First-principles data

## Cr4TiSe8 [P-3m1]
LDA results
net moment: 0.8 μB per atom